Calculated properties

Crystal; Theory; Formation enthalpy [eV per atom]
cuspidine-type Ga₂Gd₄O₉; r2SCAN meta-GGA; -3.19